Relaxed structures from a DFT study of an O vacancy near the interface of Al2O3 on In-terminated InAs(001)

They can include metastable forms and reference structures, such as a clean host or a free molecule. Learned potentials proposed many of the starting structures, and made any amorphous part.

A periodic cell (Al62As40H2In48O103), relaxed in r2SCAN:
255
Lattice="12.2171 0 0 0 12.2171 0 -0.1269 -0.2775 28.9809" pbc="T T T"
In 3.387 5.413 0.115
In 2.687 0.156 0.31
In 8.889 6.05 0.555
In 6.376 8.875 0.61
In 6.142 2.989 0.707
In 11.91 9.032 0.752
As 1.435 4.202 1.481
As 4.508 7.356 1.662
As 7.719 10.792 1.739
As 10.643 1.113 1.752
As 1.509 10.565 1.846
As 4.409 1.42 1.887
As 10.611 7.289 2.12
As 7.587 4.529 2.201
In 9.264 2.785 3.286
In 0.107 5.744 3.324
In 3.055 8.936 3.271
In 9.065 9.12 3.312
In 6.047 12.033 3.312
In 2.903 2.979 3.362
In -0.004 12.116 3.428
In 5.955 6.065 3.515
As 7.585 1.373 4.827
As 1.521 7.423 4.827
As 4.534 10.49 4.841
As 10.711 4.337 4.882
As 4.451 4.444 4.939
As 7.588 7.583 4.91
As 10.661 10.531 4.894
As 1.509 1.403 4.951
In 9.132 5.944 6.309
In 6.065 2.893 6.371
In 12.166 8.944 6.365
In 3.043 12.039 6.385
In 9.089 12.058 6.383
In 12.166 2.865 6.483
In 2.984 5.978 6.489
In 6.064 9.047 6.452
As 4.554 1.355 7.925
As 7.592 4.447 7.88
As 10.624 7.434 7.913
As 1.473 10.518 7.876
As 10.592 1.357 7.956
As 1.452 4.42 7.988
As 4.566 7.492 7.972
As 7.576 10.574 7.982
In 3.005 2.87 9.448
In 9.072 2.923 9.449
In 9.096 8.975 9.437
In 3.039 9.069 9.425
In 12.146 12.025 9.412
In 6.079 5.921 9.48
In 12.09 5.898 9.495
In 6.063 12.103 9.524
As 1.509 7.464 10.839
As 10.628 10.519 10.945
As 1.425 1.361 10.964
As 7.568 1.455 11.045
As 4.543 4.356 10.989
As 7.593 7.456 11.012
As 4.496 10.598 11.029
As 10.572 4.371 11.078
In 0.033 8.986 12.346
In 2.963 5.929 12.389
In 6.021 8.992 12.491
In 9.117 12.079 12.461
In 2.972 -0.049 12.552
In 12.109 2.797 12.57
In 9.11 5.974 12.615
In 6.018 2.902 12.653
As 4.375 7.494 13.911
As 10.836 7.496 13.903
As 7.497 10.642 13.922
As 1.439 4.423 13.98
As 1.409 10.564 13.96
As 10.652 1.213 14.187
As 4.457 1.382 14.224
As 7.464 4.531 14.201
In 9.208 9.143 15.161
In 8.771 2.583 15.367
In 3.181 3.28 15.537
In 0.006 5.949 15.538
In 2.913 9.131 15.517
In 5.72 6 15.633
H 8.25 7.689 15.665
In 12.006 11.657 15.707
In 5.896 11.862 15.704
O 7.195 1.326 16.001
O 4.711 10.09 16.12
O 11.004 9.887 16.264
O 3.999 5.009 16.525
O 10.876 5.146 16.767
O 6.36 7.557 16.91
O 1.367 6.709 17.03
O 1.151 0.086 17.224
O 3.739 7.705 17.156
Al 5.133 8.764 17.213
O 8.241 9.832 17.217
O 2.372 2.624 17.358
O 8.904 2.682 17.42
O 1.72 9.635 17.496
Al 3.018 6.095 17.591
O 9.727 7.763 17.623
Al 7.928 8.087 17.571
Al 7.24 1.37 17.77
O 11.444 1.828 17.811
O 8.138 5.364 17.828
Al 9.782 5.982 17.753
O 5.995 0.081 17.93
Al 0.909 1.696 17.938
Al 10.759 9.201 17.864
Al 1.333 8.079 18.165
O 8.64 0.476 18.445
Al 1.828 11.161 18.385
Al 8.639 10.964 18.486
Al 8.189 3.801 18.565
O 5.644 9.626 18.615
Al 9.957 1.781 18.709
O 6.701 2.803 18.74
O 10.407 10.69 18.764
O 3.392 11.512 18.927
Al 2.918 3.15 18.977
O 2.592 4.889 18.978
O 11.998 8.478 18.96
Al 5.067 11.254 18.977
O 7.52 7.722 19.297
O 5.494 5.146 19.448
O 2.413 7.372 19.362
O 10.029 5.923 19.492
O 1.579 2.136 19.614
O 9.196 3.086 19.856
Al 6.36 6.524 19.91
O 8.016 10.198 19.895
O 0.752 11.564 19.874
O 4.208 2.666 20.108
Al 5.778 3.558 20.059
Al 11.156 11.554 20.113
Al 6.543 9.175 20.181
O 10.585 0.976 20.306
O 0.233 6.215 20.4
O 5.255 7.84 20.398
O 11.542 3.416 20.523
Al 11.134 5.064 20.533
Al 1.946 5.717 20.461
Al 3.549 7.929 20.591
Al 11.612 7.854 20.613
O 5.516 10.834 20.746
Al 9.066 6.619 20.86
O 9.863 8.18 20.972
Al 0.839 2.828 21.057
O 2.946 9.448 21.25
O 7.457 6.092 21.252
Al 1.494 -0.008 21.408
Al 10.068 2.434 21.368
Al 8.901 9.775 21.392
O 10.588 10.57 21.475
O 3.252 0.132 21.624
O 6.679 3.611 21.586
O 1.749 4.236 21.599
O 3.091 6.527 21.557
O 5.875 1.127 21.696
Al 4.183 1.694 21.671
O 10.107 5.51 21.874
O 7.334 8.863 21.939
Al 4.051 10.705 21.905
O 0.79 1.441 22.131
O 0.212 8.322 22.06
O 8.249 11.277 22.176
Al 6.559 11.761 22.202
O 8.739 1.729 22.346
Al 1.622 9.387 22.514
O 0.811 10.977 22.461
Al 7.05 2.2 22.617
Al 7.085 5.153 22.723
O 3.771 2.756 22.963
O 10.942 3.048 22.981
Al 4.041 6.419 23.018
Al 11.37 10.87 23.046
O 5.289 5.172 23.063
O 5.342 10.933 23.145
O 4.817 7.939 23.215
Al 8.945 0.202 23.386
Al 1.605 4.55 23.415
O 0.209 5.565 23.423
Al 6.534 8.193 23.387
O 10.803 0.31 23.452
O 8.449 4.34 23.557
Al 10.477 4.908 23.559
O 2.982 10.457 23.611
Al 12.028 1.748 23.683
O 7.16 0.545 23.798
Al 0.104 7.342 23.808
O 1.773 8.29 23.835
O 7.246 6.645 23.941
Al 4.773 3.731 23.972
O 2.901 5.609 24.148
O 6.315 2.823 24.188
O 10.525 6.716 24.209
O 1.079 3.119 24.318
O 11.209 9.685 24.299
Al 4.271 11.329 24.435
O 8.947 11.113 24.724
O 4.519 0.693 25.041
O 6.569 9.091 24.984
Al 2.65 9.245 25.058
Al 8.37 3.621 25.16
O 0.484 0.918 25.307
Al 6.488 1.271 25.328
O 10.077 4.231 25.403
Al 7.506 10.502 25.542
O 4.476 4.418 25.623
O 0.44 7.494 25.63
Al 7.221 6.33 25.707
Al 10.103 10.083 25.654
Al 3.641 6.043 25.843
O 3.483 7.863 25.829
O 4.249 10.194 25.773
O 8.209 1.969 25.87
Al 1.277 2.447 25.941
Al 10.385 6.778 25.923
Al 5.161 8.482 26.12
O 1.47 10.196 26.072
O 7.224 4.583 26.169
O 5.595 6.756 26.282
O 6.497 11.743 26.266
O 8.686 6.948 26.461
O 10.56 8.452 26.544
Al 0.087 9.068 26.544
Al 0.569 11.771 26.462
Al 4.104 1.339 26.637
O 5.648 2.174 26.72
O 11.363 10.781 26.73
O 2.745 2.29 26.765
Al 5.671 3.935 26.81
O 8.542 9.835 26.772
Al 10.916 4.04 26.94
O 0.257 3.242 27.112
O 11.435 5.764 27.081
Al 0.817 6.599 27.103
Al 5.157 10.955 27.137
O 2.414 5.797 27.193
Al 8.726 1.694 27.588
Al 9.033 8.405 27.696
O 5.563 9.348 27.697
O 4.072 -0.07 27.76
O 10.142 2.706 27.838
O 0.947 0.36 28.018
O 0.634 8.13 28.024
H 9.336 4.92 28.147
O 5.063 4.239 28.435
In 9.356 11.446 28.58
O 7.516 1.782 28.765
O 7.896 7.577 28.826
In 12.004 2.06 28.903
O 9.981 9.422 28.925

A periodic cell (Al62As40H2In48O103, charge +2), relaxed in r2SCAN:
255
Lattice="12.2171 0 0 0 12.2171 0 -0.1269 -0.2775 28.9809" pbc="T T T"
In 0.165 2.328 0.117
In 3.437 5.374 0.152
In 2.75 12.196 0.318
In 6.355 8.778 0.459
In 8.929 6.055 0.557
In 6.165 3.026 0.825
In 11.808 9.078 0.791
As 1.548 4.166 1.545
As 10.619 1.102 1.637
As 4.549 7.299 1.665
As 7.668 10.637 1.753
As 4.504 1.292 1.857
As 1.505 10.493 1.872
As 10.645 7.233 2.115
As 7.71 4.494 2.229
In 9.331 2.704 3.349
In 3.079 8.865 3.285
In 9.049 9.036 3.347
In 3.013 2.855 3.382
In 0.131 5.681 3.354
In 6.081 11.929 3.361
In 12.194 12.088 3.383
In 5.988 6.019 3.519
As 7.616 1.304 4.83
As 1.546 7.362 4.83
As 1.517 1.338 4.92
As 10.754 4.278 4.908
As 4.509 4.378 4.933
As 7.603 7.51 4.942
As 4.538 10.421 4.862
As 10.676 10.484 4.86
In 9.155 5.882 6.347
In 6.106 2.832 6.395
In -0.026 8.909 6.361
In 3.043 11.984 6.394
In 9.125 12.001 6.399
In 0.007 2.809 6.507
In 3.02 5.912 6.49
In 6.082 8.995 6.481
As 4.57 1.303 7.92
As 7.618 4.386 7.899
As 10.654 7.397 7.907
As 1.486 10.47 7.884
As 10.626 1.308 7.955
As 1.493 4.375 7.999
As 4.584 7.436 7.974
As 7.603 10.529 7.986
In 9.128 8.937 9.449
In 3.065 9.024 9.43
In 12.166 11.981 9.432
In 3.044 2.826 9.467
In 9.111 2.87 9.467
In 6.1 5.877 9.491
In 12.12 5.862 9.5
In 6.089 12.064 9.533
As 1.529 7.434 10.841
As 1.445 1.328 10.965
As 4.56 4.335 11.004
As 7.617 7.417 11.007
As 10.655 10.476 10.964
As 4.519 10.558 11.029
As 7.597 1.414 11.057
As 10.602 4.337 11.079
In 2.968 5.906 12.407
In 0.071 8.953 12.369
In 2.985 -0.091 12.547
In 6.037 8.941 12.489
In 9.149 12.043 12.483
In 12.141 2.77 12.583
In 9.139 5.95 12.613
In 6.06 2.896 12.652
As 4.38 7.473 13.924
As 10.874 7.452 13.915
As 7.536 10.571 13.918
As 1.417 4.436 14.002
As 1.438 10.536 13.991
As 10.715 1.167 14.206
As 4.441 1.408 14.178
As 7.509 4.516 14.207
In 9.303 9.139 15.175
In 8.847 2.574 15.352
In 3.167 3.29 15.531
In 0.017 5.954 15.625
In 5.743 5.976 15.623
In 2.922 9.101 15.561
In 5.904 11.897 15.564
H 8.42 7.65 15.739
In 12.081 11.63 15.783
O 7.254 1.328 15.91
O 4.689 10.141 16.151
O 11.112 9.832 16.305
O 4 5.012 16.508
O 6.429 7.596 16.784
O 11.018 5.162 16.995
O 1.413 6.797 17.045
O 3.81 7.716 17.206
Al 5.203 8.771 17.155
O 8.34 9.828 17.193
O 1.312 0.079 17.275
O 2.294 2.677 17.339
O 8.9 2.682 17.429
Al 7.991 8.071 17.523
Al 3.06 6.118 17.586
O 1.789 9.659 17.596
O 5.848 0.228 17.744
Al 7.201 1.427 17.674
O 9.793 7.763 17.731
O 11.388 1.634 17.816
Al 0.87 1.675 17.908
O 8.193 5.382 17.853
Al 9.838 5.994 17.889
Al 10.798 9.211 17.922
Al 1.338 8.112 18.242
O 8.531 0.473 18.434
O 5.767 9.662 18.525
Al 8.696 10.969 18.46
Al 1.89 11.16 18.494
O 6.618 2.887 18.616
Al 8.17 3.811 18.564
Al 9.886 1.737 18.722
O 10.463 10.762 18.728
Al 5.188 11.277 18.8
Al 2.797 3.212 18.97
O 2.543 4.955 18.959
O 12.026 8.545 19.086
O 7.481 7.774 19.223
O 5.413 5.315 19.283
O 3.485 11.288 19.27
O 2.403 7.415 19.443
O 1.486 2.144 19.565
O 9.986 5.911 19.642
O 9.062 3.013 19.898
Al 5.631 3.699 19.856
Al 6.347 6.605 19.878
O 8.143 10.18 19.881
O 0.759 11.625 19.887
O 4.111 2.774 20.102
Al 6.627 9.221 20.116
Al 11.159 11.581 20.117
O 10.509 0.972 20.343
O 5.278 7.957 20.443
O 11.425 3.435 20.514
Al 1.967 5.774 20.489
O 5.72 11.04 20.543
Al 11.154 5.107 20.631
O 0.227 6.297 20.553
Al 3.569 7.97 20.632
Al 11.651 7.961 20.769
Al 0.736 2.842 20.977
Al 9.102 6.593 21.049
O 9.889 8.161 21.143
O 7.435 6.143 21.23
Al 4.005 11.019 21.167
O 2.987 9.516 21.298
Al 1.433 0.081 21.429
Al 9.955 2.409 21.4
O 6.419 3.78 21.408
Al 8.907 9.808 21.433
O 3.158 0.382 21.549
O 1.709 4.21 21.473
O 10.614 10.562 21.472
O 3.17 6.538 21.591
Al 4.123 1.928 21.771
O 5.8 1.24 21.875
O 7.334 8.885 21.895
O 10.123 5.441 22.038
O 0.725 1.517 22.124
O 8.18 11.282 22.228
O 0.277 8.373 22.256
Al 6.408 11.76 22.262
O 8.562 1.695 22.424
O 0.861 10.995 22.43
Al 6.991 2.561 22.523
Al 1.77 9.394 22.64
Al 6.893 5.254 22.676
O 4.858 10.967 22.766
O 10.872 3.031 22.991
O 3.435 3.051 23.031
Al 11.423 10.908 23.034
O 5.189 5.36 23.148
Al 3.798 6.673 23.249
O 10.788 0.353 23.316
Al 8.925 0.212 23.386
O 7.935 4.004 23.408
Al 1.877 4.215 23.36
O 0.469 5.377 23.433
Al 6.642 8.219 23.384
Al 10.889 4.858 23.575
O 2.173 7.84 23.624
Al 11.968 1.719 23.673
Al 0.398 7.162 23.74
O 4.913 7.98 23.669
O 7.383 6.636 23.88
O 5.874 2.694 23.992
O 2.55 10.212 24.045
O 6.83 -0.046 24.052
Al 4.578 3.982 24.09
O 10.87 6.692 24.19
O 3.021 5.383 24.311
Al 4.01 11.127 24.266
O 0.941 3.03 24.383
O 11.235 9.875 24.388
O 4.232 0.535 24.943
O 6.8 9.216 24.852
O 9.063 11.41 24.851
Al 5.995 1.232 24.963
Al 8.344 3.548 25.046
Al 2.311 8.89 25.248
O 10.035 4.246 25.251
O 0.394 0.806 25.351
Al 7.486 10.779 25.373
O 8.003 1.876 25.57
Al 7.25 6.27 25.644
O 0.775 7.774 25.606
O 4.569 10.215 25.626
Al 10.11 10.249 25.701
Al 10.39 6.871 25.811
Al 5.206 8.509 25.768
O 4.628 4.385 25.855
Al 1.063 2.351 26.001
Al 3.835 6.009 26.028
O 3.499 7.825 25.976
O 7.284 4.529 26.101
O 5.665 6.798 26.184
O 8.733 6.918 26.37
O 1.483 10.169 26.392
O 10.589 8.476 26.503
Al 3.877 1.228 26.559
O 5.488 1.976 26.562
Al 0.574 11.745 26.581
O 6.616 11.873 26.602
Al 0.029 9.159 26.725
O 8.54 9.912 26.666
O 2.574 2.274 26.772
O 11.556 5.845 26.846
Al 10.833 4.23 26.854
O 11.328 10.825 26.898
Al 5.883 3.697 26.958
O 12.026 2.985 27.139
Al 0.928 6.685 27.079
Al 5.183 10.891 27.118
Al 7.624 1.152 27.17
O 2.452 5.785 27.27
Al 9.005 8.464 27.591
O 5.594 9.281 27.622
O 3.983 -0.179 27.679
O 1.001 0.373 28.113
O 7.321 2.607 28.136
H 8.846 3.581 28.145
O 9.601 4.228 28.148
O 0.542 8.082 28.096
O 5.07 4.133 28.507
O 7.942 7.498 28.71
In 9.122 11.482 28.651
O 9.909 9.457 28.881

A periodic cell (Al62As40H2In48O103, charge +1, net moment 1 μB), relaxed in r2SCAN:
255
Lattice="12.2171 0 0 0 12.2171 0 -0.1269 -0.2775 28.9809" pbc="T T T"
In 3.359 5.332 0.046
O 10.109 9.672 0.012
In 2.725 0.141 0.331
In 6.299 2.842 0.421
In 8.941 6.053 0.514
In 6.298 8.737 0.522
In 9.338 11.545 0.513
In 11.958 8.998 0.72
As 1.458 4.13 1.483
As 4.466 7.251 1.641
As 10.773 1.153 1.8
As 4.51 1.41 1.827
As 1.551 10.516 1.831
As 7.502 10.479 2.03
As 7.628 4.423 2.06
As 10.673 7.237 2.088
In 9.24 2.756 3.328
In 2.959 2.901 3.342
In 0.122 5.673 3.324
In 3.068 8.868 3.272
In 5.967 5.929 3.429
In 9.106 8.908 3.45
In 5.959 12.048 3.429
In 0.056 11.998 3.462
As 1.532 7.357 4.822
As 1.538 1.344 4.939
As 7.603 1.322 4.861
As 10.733 4.271 4.886
As 4.473 4.377 4.926
As 7.557 7.405 4.939
As 4.505 10.414 4.883
As 10.67 10.462 4.908
In 6.069 2.845 6.401
In 9.142 5.841 6.359
In -0.027 8.879 6.383
In 3.028 11.976 6.426
In 9.109 11.996 6.415
In -0.022 2.799 6.489
In 3.007 5.922 6.485
In 6.077 8.966 6.457
As 4.555 1.302 7.932
As 7.594 4.376 7.918
As 10.633 7.375 7.914
As 1.466 10.46 7.903
As 10.609 1.31 7.962
As 1.469 4.372 7.98
As 4.571 7.436 7.98
As 7.581 10.508 7.977
In 9.109 8.924 9.446
In 3.054 9.021 9.443
In 12.151 11.982 9.437
In 3.015 2.829 9.46
In 9.09 2.865 9.478
In 12.109 5.85 9.502
In 6.086 5.88 9.503
In 6.072 12.052 9.53
As 1.516 7.424 10.845
As 1.432 1.328 10.969
As 4.547 4.319 10.997
As 7.6 7.423 11.019
As 10.628 10.478 10.951
As 4.503 10.561 11.036
As 7.57 1.408 11.051
As 10.583 4.338 11.083
In 2.978 5.904 12.402
In 0.042 8.954 12.351
In 6.035 8.965 12.505
In 9.124 12.044 12.472
In 2.983 -0.076 12.562
In 12.122 2.771 12.579
In 9.12 5.948 12.624
In 6.027 2.873 12.662
As 4.384 7.476 13.918
As 10.834 7.483 13.906
As 7.497 10.626 13.929
As 1.441 4.411 13.98
As 1.41 10.544 13.959
As 10.657 1.194 14.183
As 4.458 1.369 14.228
As 7.467 4.515 14.2
In 9.217 9.141 15.168
In 8.783 2.574 15.363
In 3.189 3.281 15.535
In 0.013 5.944 15.537
In 2.917 9.126 15.522
In 5.737 5.997 15.65
H 8.245 7.695 15.664
In 12.016 11.655 15.71
In 5.902 11.862 15.711
O 7.201 1.324 15.995
O 4.716 10.092 16.112
O 11.002 9.897 16.269
O 4 5.014 16.521
O 10.879 5.148 16.765
O 6.363 7.565 16.92
O 1.369 6.728 17.017
O 3.745 7.716 17.149
O 1.147 0.096 17.227
Al 5.138 8.775 17.215
O 8.246 9.846 17.227
O 2.363 2.638 17.348
O 8.902 2.696 17.412
O 1.72 9.651 17.495
Al 3.018 6.108 17.58
O 9.729 7.778 17.613
Al 7.931 8.101 17.575
Al 9.783 5.997 17.737
Al 7.238 1.387 17.766
O 11.437 1.842 17.803
O 8.135 5.385 17.811
O 5.994 0.096 17.93
Al 0.902 1.71 17.932
Al 10.75 9.22 17.872
Al 1.322 8.096 18.157
O 8.638 0.497 18.448
Al 1.823 11.174 18.392
Al 8.637 10.985 18.492
Al 8.188 3.822 18.551
O 5.643 9.644 18.616
Al 9.954 1.799 18.705
O 6.697 2.828 18.726
O 10.403 10.706 18.781
O 3.389 11.527 18.927
Al 2.908 3.172 18.963
O 2.584 4.912 18.966
O 11.995 8.501 18.962
Al 5.063 11.272 18.977
O 7.525 7.749 19.302
O 5.486 5.177 19.429
O 2.41 7.395 19.351
O 10.025 5.948 19.476
O 1.572 2.157 19.606
O 9.191 3.109 19.846
Al 6.351 6.552 19.899
O 8.008 10.237 19.909
O 0.747 11.58 19.885
Al 5.77 3.588 20.038
O 4.202 2.693 20.086
Al 11.15 11.574 20.13
Al 6.542 9.202 20.186
O 10.584 1 20.308
Al 1.945 5.747 20.447
O 0.231 6.249 20.399
O 5.25 7.865 20.403
O 11.537 3.446 20.513
Al 11.132 5.095 20.518
Al 11.606 7.882 20.616
Al 3.54 7.966 20.575
O 5.51 10.853 20.748
Al 9.058 6.656 20.835
Al 0.834 2.855 21.044
O 9.858 8.215 20.96
O 7.453 6.121 21.235
O 2.934 9.478 21.249
Al 1.485 0.018 21.416
Al 10.066 2.467 21.358
Al 8.9 9.805 21.401
O 3.079 6.569 21.549
O 10.584 10.602 21.508
O 3.243 0.161 21.619
Al 4.175 1.72 21.644
O 6.661 3.644 21.573
O 1.745 4.265 21.583
O 5.869 1.155 21.665
O 10.11 5.557 21.858
O 7.33 8.891 21.937
Al 4.043 10.735 21.909
O 0.787 1.476 22.13
O 0.192 8.353 22.077
O 8.246 11.293 22.209
Al 6.555 11.789 22.187
O 8.735 1.769 22.339
Al 1.612 9.422 22.514
O 0.798 11.009 22.48
Al 7.037 2.23 22.592
Al 7.075 5.194 22.7
O 3.761 2.79 22.932
O 10.942 3.091 22.973
O 5.28 5.22 23.04
Al 4.034 6.468 23.004
Al 11.36 10.915 23.086
O 5.336 10.982 23.146
O 4.81 7.983 23.24
Al 8.937 0.251 23.392
Al 1.605 4.577 23.393
O 0.205 5.587 23.414
Al 6.533 8.234 23.388
O 10.799 0.365 23.463
O 8.448 4.392 23.519
Al 10.484 4.95 23.537
O 2.982 10.496 23.605
Al 12.026 1.791 23.677
O 7.139 0.603 23.762
Al 0.107 7.359 23.782
O 1.773 8.321 23.833
Al 4.758 3.775 23.931
O 7.24 6.682 23.931
O 2.895 5.642 24.129
O 6.293 2.867 24.174
O 10.524 6.754 24.195
O 1.085 3.156 24.315
O 11.193 9.785 24.392
Al 4.269 11.38 24.435
O 8.938 11.239 24.793
O 4.478 0.767 25.03
O 6.573 9.129 24.985
Al 2.656 9.283 25.046
Al 8.36 3.69 25.109
O 0.497 0.961 25.325
Al 6.443 1.294 25.274
O 10.07 4.241 25.392
O 4.467 4.446 25.595
O 0.395 7.534 25.605
Al 7.507 10.546 25.57
Al 7.237 6.385 25.694
O 8.192 2.032 25.791
Al 3.624 6.07 25.817
O 3.477 7.886 25.825
O 4.229 10.222 25.762
Al 10.08 10.212 25.759
Al 1.286 2.496 25.935
Al 10.415 6.865 25.908
O 7.228 4.627 26.15
Al 5.159 8.509 26.088
O 1.474 10.238 26.057
O 6.417 11.773 26.178
O 5.609 6.791 26.288
O 8.708 6.985 26.449
Al 0.073 9.135 26.503
Al 0.59 11.808 26.474
Al 4.092 1.388 26.641
O 10.566 8.513 26.595
O 5.682 2.198 26.747
O 2.752 2.372 26.788
Al 5.67 3.993 26.771
O 8.528 9.861 26.784
O 11.381 10.855 26.8
Al 10.894 4.094 26.938
O 0.229 3.267 27.102
O 11.44 5.806 27.067
Al 0.818 6.643 27.068
Al 5.141 10.979 27.116
O 2.395 5.804 27.159
Al 8.813 1.704 27.389
O 4.071 -0.033 27.746
Al 9.031 8.449 27.689
O 5.549 9.374 27.686
O 10.127 2.714 27.844
O 1.006 0.398 28.032
O 0.666 8.173 27.982
O 8.431 0.249 28.087
H 9.37 4.933 28.083
O 5.069 4.243 28.407
O 7.911 7.571 28.817
In 12.077 2.072 28.87
